With DD-PBE0 on HSE06 geometries, we obtain for the point defect Co_Ga in GaN (charge +1, spin 5/2, about C3v symmetry, nucleus: Ga with 4 N at 1.94 to 1.99 Å, 3.2 Å from the atom with the most spin, mean of 3 alike) a ⁶⁹Ga quadrupole coupling constant of 16.8 MHz and a Voronoi spin population of the atom of 0.011 electrons.